Task: estimate the DFT (r2SCAN) result for YNi2AsN (Cmcm).
Answer: imaginary dielectric function ε_2 (interband only) at 3 eV 10 and imaginary dielectric function ε_2 (interband only) at 5 eV 6.6

Q: What does DFT (r2SCAN) give for Hf4C2O (C2/m)?
A: The imaginary dielectric function ε_2 (interband only) at 0.5 eV is 23, the imaginary dielectric function ε_2 (interband only) at 0.75 eV is 25, the imaginary dielectric function ε_2 (interband only) at 1 eV is 20, the imaginary dielectric function ε_2 (interband only) at 1.25 eV is 16, the imaginary dielectric function ε_2 (interband only) at 1.5 eV is 17 and the imaginary dielectric function ε_2 (interband only) at 2 eV is 16.

Q: What does r²SCAN+rVV10 give for Si2Se (Cmcm)?
A: The imaginary dielectric function ε_2 (interband only) at 0.5 eV is 0.01, the imaginary dielectric function ε_2 (interband only) at 0.75 eV is 0.07, the imaginary dielectric function ε_2 (interband only) at 1 eV is 0.17, the imaginary dielectric function ε_2 (interband only) at 1.25 eV is 0.35, the imaginary dielectric function ε_2 (interband only) at 1.5 eV is 0.90 and the imaginary dielectric function ε_2 (interband only) at 2 eV is 1.8.

Task: estimate the DFT (r2SCAN) result for Ti2V3Mo4 (P-3m1).
Answer: imaginary dielectric function ε_2 (interband only) at 0.5 eV 121, imaginary dielectric function ε_2 (interband only) at 0.75 eV 73, imaginary dielectric function ε_2 (interband only) at 1 eV 48, imaginary dielectric function ε_2 (interband only) at 1.25 eV 32, imaginary dielectric function ε_2 (interband only) at 1.5 eV 29 and imaginary dielectric function ε_2 (interband only) at 2 eV 29